Calculated properties

## clean Rh(111), ordered monolayer of the thiol C6H6S (R-SH → RS* + ½ H2, R = phenyl)
r²SCAN+rVV10 on rev-vdW-DF2 geometries results
remark: not checked against measurements; a small difference, which magnifies errors; at one density or more, a ring has leant over, and binds through its carbons
reaction energy per added molecule (on going from 3.22 to 4.02 per nm², negative if favourable): -1.7 eV
reaction energy per added molecule (on going from 4.02 to 4.60 per nm², negative if favourable): -1.5 eV

## hydroxylated m-HfO$_{2}$($\bar{1}$11) (2.3 terminal OH nm⁻², 2.3 bridging OH nm⁻²), reaction O-Zr(C5H5)(NMe2)2* + H2O → O-Zr(C5H5)(NMe2)(OH)* + HNMe2 (co-reactant's ligand exchange; following O-H* + ZrCp(NMe2)3 → O-Zr(C5H5)(NMe2)2* + HNMe2; the grafted Zr is bonded to two O of the surface), 1.31 nm² cell
transition-state theory on ωB97M-V//r²SCAN+rVV10 results
remark: r2SCAN+rVV10 missed its lab check on barriers; a higher saddle may lie on the way; the barrier may be largely the molecule's release from another site
log10 of the rate of crossing the barrier in s⁻¹ (from the gas at 1 Torr, per free site, 300 °C): -6.6
log10 of the rate of crossing the barrier in s⁻¹ (from the gas at 1 Torr, per free site, 400 °C): -5.4
log10 of the rate constant of crossing the barrier in s⁻¹ (from the adsorbed state, 100 °C): -16.7
log10 of the rate constant of crossing the barrier in s⁻¹ (from the adsorbed state, 200 °C): -10.5
log10 of the rate constant of crossing the barrier in s⁻¹ (from the adsorbed state, 300 °C): -6.4
log10 of the rate constant of crossing the barrier in s⁻¹ (from the adsorbed state, 400 °C): -3.6

## aqueous etch step in which HF breaks the Si-O bond of the Sn-silicate cluster SiF$_{3}$-OSn(OH)$_{3}$, 3 further explicit waters, etchant at 1 mol/L, associative path
LC-ωPBE-D3(BJ)/SMD//B3LYP-D4 results
remark: this method missed its lab check; the metal has fewer neighbors than in many solids, so may react far more easily than its film; the metal may hold too few waters; forms with a further bridge, which can be much lower, were left out
Gibbs energy barrier at 25 °C (largest rise from the reactants or any minimum reached first): 32.1 kJ/mol
log10 of the Eyring rate per bond in s⁻¹ (25 °C, 1 mol/L of etchant): 7.2

## gas-phase addition Mo((CH3)3CN)2Cl2 + NH3 → Mo((CH3)3CNH)((CH3)3CN)(NH2)Cl2
ωB97M-V//ωB97X-D3(BJ) results
remark: not checked against measurements
activation enthalpy at 298 K (from separated reactants, singlet path): 78.7 kJ/mol

## interstitial F in the Mo(100) subsurface, the most weakly bound atom of an adsorbed layer of 10.1 F atoms/nm² (8 per cell), with the others left on the surface, most stable site up to 2.15 Å deep
rev-vdW-DF2 results
vibrational frequency of F in the fixed host (lowest of three modes): 253 cm⁻¹
vibrational frequency of F in the fixed host (middle of three modes): 323 cm⁻¹
vibrational frequency of F in the fixed host (highest of three modes): 465 cm⁻¹

## amorphous Ga$_{2}$O$_{3}$ (a-Ga$_{2}$O$_{3}$), O atom (bonded to 3 Ga; 3.63 Å from the defect) at interstitial H (charge -1; as a hydroxyl; nearest metals Ga at 2.5 Å, Ga at 2.5 Å, Ga at 2.8 Å, Ga at 2.9 Å and Ga at 3.1 Å)
LAK on r²SCAN geometries results
remark: such values missed their lab check; a learned potential made the glass; metals trap two of the electrons
quadrupole coupling C_Q of ¹⁷O: 5.30 MHz

## the reaction SiF3N(CH3)2* → SiF2N(CH3)2* + F* on Si/Ti-terminated C54-TiSi2(131) (axes a < b < c)
rev-vdW-DF2 results
remark: this method missed its lab check; DFT didn't follow the whole path
activation barrier from the adsorbed reactant: 0.22 eV
energy of the transition state relative to the gas-phase reactant: -0.87 eV

## alpha-aluminium oxide in R$\bar{3}$c, no. 167, zirconium substituting for aluminum (Zr$_{Al}$), neutral, 1 unpaired electron
GGA-PBEsol results
remark: sensitive to a small gap between the defect's levels
on-site force constant of Zr (softest direction): 21.6 eV/Å²
on-site force constant of Zr (intermediate direction): 29.7 eV/Å²
on-site force constant of Zr (stiffest direction): 32.2 eV/Å²

## added Co atom in a-TeO$_{2}$, charge 0, mean over cells' lowest sites
r2SCAN meta-GGA results
remark: not checked against measurements; a learned potential made the glass
solution energy (against bulk Co): -0.09 eV
solution energy (against a free Co atom): -4.71 eV

## solid Ti(C9H19O4Si2)2(OSiMe3)2 (C9H19O4Si2 has SMILES C[Si](C)(C)OC(=O)C=C([O-])O[Si](C)(C)C), molecular crystal, space group C2/c, 2 formula units per primitive cell, hypothetical packing copied from the Zr analogue
PBE0-D4//rev-vdW-DF2 results
remark: the same calculation in rev-vdW-DF2 missed its lab check on differences between like compounds
static sublimation energy (no vibrations): 126.9 kJ/mol
sublimation enthalpy at 298 K: 122.9 kJ/mol
D4 dispersion part of the static sublimation energy: 152.4 kJ/mol

## InGaZnO$_{4}$ (amorphous, low density, 5.53 g/cm³), In atom (with a share of the trapped electrons; neighbours O at 2.09, 2.10 and 2.18 Å; nearest metal In at 2.81 Å; 2.47 Å from the defect) at an O vacancy holding one H (charge -1; as H on metal; the missing O was bonded to 3 In and 1 Zn; nearest metals Zn at 2.1 Å, In at 2.3 Å, In at 2.5 Å, In at 2.5 Å and In at 2.8 Å)
LAK ΔSCF on r²SCAN geometries results
remark: not checked against measurements; a learned potential made the glass; it may ionize in a larger cell; metals trap two of the electrons, and in HSE06 such forms are almost never as stable as charge +1; without the cell's charged background, about 0.2 eV higher per unit of positive charge
core-level In 3d binding-energy shift (relative to its element's mean in the defect-free film): -0.57 eV

## an N vacancy near the interface of SiO2 on the polar faces of GaN, 3.2 Å into the GaN from interface 2, the N face, (000-1), of GaN against SiO2, at a site bonded to 4 Ga
HSE06 hybrid DFT results
remark: one site in one model
net spin moment (charge state +3): 0.00 μB
shortest distance across the vacancy, Ga-Ga (charge state +3): 3.77 Å

## an extra Y atom in amorphous Ta50C25N25, relaxed from the largest voids, mean over sites
r2SCAN meta-GGA results
remark: a learned potential made the glass
Bader charge of Y (at the easiest hop's saddle): 1.59 e
Bader volume of Y (at the easiest hop's saddle): 13.8 Å³
magnetic moment of Y (at the easiest hop's saddle): 0 μB
distance from Y to its nearest atom (at the easiest hop's saddle): 2.24 Å

## α-cristobalite SiO$_{2}$(101) surface with 4.9 single silanol groups/nm², reaction O-SiH(NMe2)(OH)* + H2O → O-SiH(OH)2* + HNMe2 (co-reactant's ligand exchange; following O-H* + SiH(NMe2)3 → O-SiH(NMe2)2* + HNMe2 and then O-SiH(NMe2)2* + H2O → O-SiH(NMe2)(OH)* + HNMe2; the grafted Si is bonded to one O of the surface), 1.63 nm² cell
rev-vdW-DF2//r²SCAN+rVV10 results
remark: not checked against measurements
adsorption energy before reaction (negative if bound): -0.83 eV
reaction energy (from the separated reactants to the separated products): 0.09 eV
reaction energy (from the separated reactants to the separated products, at the best site found): -0.41 eV

## Si(111) surface, reconstructed (2×2) with adatoms and rest atoms and initially bare, after adsorbing 0.7 HF per square nanometre, removal of one surface atom as SiF(g), 1.53 nm² cell
r²SCAN+rVV10 results
remark: not checked against measurements; a rebuilt layer, which a real surface needn't reach; an upper bound
removal energy (at the easiest site found, with any ligands taken from the surface): 6.27 eV

## Si$_{0.5}$Ge$_{0.5}$(100)-(2×1):H (one H per dimer atom), etch step (*Ge)(*Si)(*SiH)Ge(OH) + H2O(g) → (*Ge)(*SiH)Ge(OH)2 + *SiH (H2O breaking the Ge-Si back bond), at the Ge that starts bonded to O at 1.81, Si at 2.40, Si at 2.48 and Ge at 2.45 Å, whose 2.40 Å bond breaks, 1.22 nm² cell
r²SCAN+rVV10 results
remark: one random arrangement of the alloy
change in the cell's outward dipole (at the transition state, from the surface before the step): 0.17 e Å
Hirshfeld charge of the reacting Si atom (at the transition state): -0.08 e
Hirshfeld charge of the reacting Ge atom (at the transition state): 0.29 e
Hirshfeld charge of the reacting O atom (at the transition state): -0.19 e
Hirshfeld charge of the reacting H atom (at the transition state): 0.04 e
change in the cell's outward dipole (with the products adsorbed, from the surface before the step): 0.04 e Å